reaction RhO(hfac)* → Rh(hfac)* + O* on Rh(111), hfac: hexafluoroacetylacetonate
functional: rev-vdW-DF2
dTS(Rh-O), breaking bond: 2.57 Å
ν_imag of the transition state (magnitude, slab frozen): 180 cm-1
total net Bader charge of the adsorbed species in the TS geometry: -1.15 e
zero-point energy contribution to the forward activation barrier: -0.03 eV